DFT (PBE) predicts that HfNi3Si3Ge (Pm) has a mean atomic volume of 14 Å^3/atom. DFT-LDA gives RuCoNi2Si8 (P2/m) (remark: without LO-TO splitting) an ω_max(Γ) of 421 cm-1. PBE+D3(BJ) gives Li2Ag3In3 (Cm) (remark: doubtful: the k-mesh, or the interpolation on it, may be too coarse) a density of states N(E) averaged over approximately EF ± 0.2 eV of 0.278 states/eV per atom. DFT (PBE) gives InGaNAs (R3m) (remark: doubtful) an average vF of 3.691 10⁵ m/s. DFT (PBE) gives Mo2Ga5 (P4/mbm) (+1.8% shear strain between [100] and [001]) a density of states N(E) averaged over approximately EF ± 0.4 eV of 0.490 states/eV per atom, a strain energy of 0.520 meV atom⁻¹ and a shearing stress of 0.639 GPa. PET-OMat-S (machine-learned potential) gives GeSb2S4 (I-4m2) an enthalpy of formation of -0.1 eV per atom. PW91 gives LuScTa2O8 (Cm) a mean atomic volume of 15 Å^3/atom. MACE-MPA-0 (machine-learned potential) predicts that HfZrO4 (Cmmm) has a relative total energy (P-4m2 phase taken as zero) of -8.48 meV atom⁻¹. DFT (r2SCAN) gives MoReS3Te (P3m1) a density of states N(E) averaged over approximately EF ± 0.2 eV of 0.445 states/eV per atom. DFT (PBEsol) predicts that LaVN2 (P4/mmm) (remark: not the ground state) has a density of states N(E) averaged over approximately EF ± 0.2 eV of 1.013 states/eV per atom, an average vF of 2.124 10⁵ m/s, a spin polarisation in the vicinity of the Fermi level of 77.76 % and a largest local spin magnetic moment μ_spin of 1.780 μ_B. DFT (PBEsol) gives MgAgZnSi (F-43m) a density of states N(E) averaged over approximately EF ± 0.2 eV of 0.456 states/eV per atom and an average vF of 9.284 10⁵ m/s. DFT (r2SCAN) gives TiTaO4 (P-421m) (ε_biax = -2.25% in the (001) plane) a calculated VBM–CBM gap of 0.2 eV. PBE+D3(BJ) predicts that Al5P3Sb2 (R3m) has a harmonic mean of the directional hole effective masses of 0.247 m₀. CHGNet 0.3.0 (machine-learned potential) gives NiCu3 (R-3m) a mean atomic volume of 12 Å^3/atom. PET-OMat-S (machine-learned potential) predicts that KOs2S6 (Fd-3m) has a Voigt–Reuss–Hill shear modulus of 27.08 GPa, a Young's modulus (Voigt–Reuss–Hill average) of 69.49 GPa, a C11 of 87.76 GPa, a C12 of 36.23 GPa, a C44 of 27.99 GPa and a Poisson's ratio (Voigt–Reuss–Hill average) of 0.283. PBE+U predicts that Na16Eu6C (Im-3m) has a largest local spin magnetic moment μ_spin of 6.800 μ_B.